## tetragonal Hf1 O4 Si1 in I41/amd, B_Si–B_Si pair, q = -1, S = 1/2, approximately C1 symmetry
DD-PBE0 on HSE06 geometries results
remark: this charge is never the stable one
summed spin population Σρ(B): -0.01 electrons
summed spin population Σρ(Hf): -0.02 electrons
summed spin population Σρ(O): 1.03 electrons
summed spin population Σρ(Si): 0.00 electrons

## Nb_2 cluster on TiN(111) with NH at 100% of the next-layer N sites, without surface reaction
r2SCAN+rVV10 results
remark: this method missed its lab check; rests on an intact structure that is metastable against reacting with the surface; an idealized termination
relative energy of the upright or heaped isomer with respect to the flat-lying isomer: 2.43 eV

## θ-Al2O3 in C2/m, Si on Al's site, charge 0, spin 1/2, on the Al site with 4 O at a mean 1.77 Å, about C1 symmetry, nucleus: O with 1 Si at 1.75 Å and 3 Al at 1.99 to 2.07 Å, 1.75 Å from the atom with the most spin
r2SCAN on HSE06 geometries results
remark: this charge is never the stable one; in a test radical the isotropic part was over 25% off the all-electron value
¹⁷O Fermi contact term: -117 MHz
anisotropic part b of the ¹⁷O hyperfine interaction (A∥ = a_iso + 2b): -9.64 MHz

## gaseous Ni(O2CH)2, name: bis(formato)nickel
binary-encounter-Bethe (BEB) theory on G0W0 levels//ωB97X-D3(BJ) results
remark: not checked against measurements; a ground state's spin is unsure
total electron-impact ionization cross section at the peak: 13.0 Å²
peak position of the electron-impact ionization cross section: 104 eV

## Si–Ge bond oxidation by aqueous H2O2/NH3 in the SiH2(OH)-GeH3 cluster model of SiGe, 3 extra waters included explicitly, relative to the preassociated etchant at 1 M, multistep oxidation path
LC-ωPBE-D3(BJ)/SMD//B3LYP-D4 results
remark: this method missed its lab check; the change with temperature is unreliable; ωB97M-V's barriers for Ge and SiGe are far above those from measured etch rates
per-bond log10 TST rate (rate in s⁻¹) for 1 M preassociated etchant at T = 80 °C: 1.6

## orthorhombic Hf1 O2 in Pca21, H_i–Ti_Hf pair, charge 0, spin 1/2, about C1 symmetry, nucleus: Hf with 7 O at 2.05 to 2.30 Å, 3.37 Å from the atom with the most spin
PBEsol on HSE06 geometries results
remark: hardly checked against measurements for such a metal; the electron may be partly the host's own; the isotropic part lacks core polarization
isotropic hyperfine coupling constant of ¹⁷⁷Hf: 5.65 MHz
axial part (A∥ − A_iso)/2 of the ¹⁷⁷Hf hyperfine tensor: 0.22 MHz

## 4H-SiC, Fe_Si, 4H, Si(h) site, charge state +2, 2 unpaired electrons, free-carrier scattering neglected, defect concentration 1×10²⁰ cm⁻³, directionally averaged
HSE06 (partly with r2SCAN force constants) + T-matrix and Boltzmann transport results
remark: the same calculation in r2SCAN missed its lab check on dopants that give free carriers; the defect's scattering is probably a little low; leaves out scattering by the defect's spin or reorientation; from a small supercell, whose images affect the defect strongly
suppression of the phonon thermal conductivity at 300 K: 52 %
defect contribution to the thermal resistivity at 300 K: 2.3 m K/kW

## Co(CH2CHCH2)(CO)3* dissociation into Co(CH2CHCH)(CO)3* and H* on Si-terminated CoSi2(111) with 6.1 preadsorbed I atoms per nm², cell cross-section 1.49 nm^2
rev-vdW-DF2 results
remark: this method missed its lab check on clean surfaces' barriers; the barrier may be far too high, as the path may not begin at the reactant's lowest pose; the layer rearranges into a higher form than its reference, and a lower one may exist; the search may have missed a lower arrangement of the layer
activation energy (E_a) relative to the adsorbed reactant state: 1.52 eV
E_TS − E(gas-phase reactant): 1.07 eV

## first intermediate in the aqueous cleavage of the Si-H bond of Si(SiH3)3-H (a cluster model of silicon) by OH⁻, 2 further explicit waters, etchant at 1 mol/L, associative path; at this point: adduct
ωB97M-V/SMD//B3LYP-D4 results
Si-H WBO (bond to leaving group): 0.88
q_IAO(central Si): 0.41 e
leaving H atom charge (IAO): -0.16 e
WBI of the newly formed Si–O bond: 0.40

## zinc-blende CdTe, Vac_Cd–Na_Cd pair, charge -1, atom: Te with 1 Te at 2.79 Å, 2 Cd at 2.91 Å and 1 Na at 3.08 Å, 2.4 Å from the defect
PBEsol ΔSCF on r2SCAN geometries results
remark: such values missed their lab check, which had only other elements; less sure, as charge may have moved towards the hole
Te 3d core-level shift (CLS) referenced to the ideal bulk crystal: 0.23 eV

## Pca2_1 Hf0.5Zr0.5O2 (100) slab in vacuum (6 cation layers), polar axis c, Hf and Zr in alternate planes, 1×2 cell, bare, doped with 1 Ta for Hf and 1 N for O per 51 Å² cell, dopants in the outermost cation layer at the face with the lower vacuum level before doping
r2SCAN+rVV10 results
remark: not checked against measurements; the doped film is only metastable
E_sol (monoclinic TaON consumed, monoclinic HfO2 released): -0.173 eV per Ta
doping-induced shift in the vacuum-level offset (high-E_vac side minus low-E_vac side, as assigned before doping): 0.25 eV

## N at a subsurface interstitial site of Al-terminated NiAl(100), N coverage 10.6 atoms/nm² (7 per cell), most weakly bound atom at its most stable subsurface site within 2.15 Å of the surface, the rest staying adsorbed
rev-vdW-DF2 results
remark: metastable, as a structure with another adatom moved lies lower
largest shift in a host atom's position caused by all nitrogen atoms in the cell: 0.65 Å
E_strain of the host lattice (whole cell, due to all N atoms): 1.82 eV

## beta-Ga2O3 in C2/m, Te on O's site, charge +1, spin 1/2, on the O site with 3 Ga at a mean 1.91 Å, about Cs symmetry, nucleus: O with 3 Ga at 1.85 to 1.94 Å, 3.26 Å from the atom with the most spin, mean of 2 alike
DFT-HSE06 results
remark: this charge is never the stable one
¹⁷O Fermi contact term: -17.4 MHz
anisotropic part b of the ¹⁷O hyperfine interaction (A∥ = a_iso + 2b): -4.26 MHz
¹⁷O quadrupolar coupling constant C_Q: 6.77 MHz
asymmetry parameter of the electric-field-gradient (EFG) tensor: 0.05
N↑ − N↓ in the atom's Voronoi cell: 0.031 electrons
PAW-sphere s spin population of the atom: 0.002 electrons

## single Mg-for-Ni substitution in the top atomic plane of a ferromagnetic Ni(100) slab
RPBE on rescaled rev-vdW-DF2 geometries results
remark: the same calculation in rev-vdW-DF2 missed its lab check on pure metals
Mg_Ni defect formation energy (μ_Mg from solid Mg, μ_Ni from ferromagnetic bulk Ni): -1.03 eV
impurity segregation energy, E(this site) − E(same site type 5.2 Å deep): -0.89 eV

## luzonite Ga3AlAs4 in P-43m, Ti_Ga, chemically ordered alloy
r2SCAN with HSE06 band edges results
remark: less sure for a partly filled d or f shell; this method missed its lab check
(1+/0) charge transition level above the VBM: 0.64 eV
(1+/0) charge transition level below the CBM: 1.03 eV
(0/1−) charge transition level above the VBM: 1.36 eV
(0/1−) charge transition level below the CBM: 0.31 eV

## Co in P63/mmc, in hydrostatic tension
RPBE results
remark: past the first instability in PBEsol
σ_hyd (tensile, mean linear strain 8%): 25.6 GPa
σ_hyd (tensile, mean linear strain 10%): 27.8 GPa
σ_hyd (tensile, mean linear strain 12%): 29.0 GPa
σ_hyd (tensile, mean linear strain 14%): 29.5 GPa
σ_hyd (tensile, mean linear strain 16%): 29.5 GPa
σ_hyd (tensile, mean linear strain 18%): 29.0 GPa